First-principles data

| crystal | functional | remark | result |
|---|---|---|---|
| rhombohedral Sb(01-15)/orthorhombic SrCaSi(001) interface | r2SCAN+rVV10 | this method failed a lab check: work of separation | work of separation per unit area 0.957 J/m2 |
| orthorhombic Zr3AlN(001)/bcc W(110) interface | r2SCAN+rVV10 | - | work of separation per unit area 4.27 J/m2; shortest distance across the interface 2.58 angstrom; work function of the film minus that of the substrate -1.01 eV |
| hexagonal NbN(10-10)/cubic NdB6(111) interface, lattice match 2 | r2SCAN+rVV10 | - | work of separation per unit area 1.93 J/m2; shortest distance across the interface 1.48 angstrom; work function of the film minus that of the substrate 1.30 eV |
| tetragonal ZrO2(001)/tetragonal Cu2HgSiTe4(110) interface | r2SCAN+rVV10 | - | work of separation per unit area 0.405 J/m2; shortest distance across the interface 1.91 angstrom; interfacial dipole shift 0.164 eV |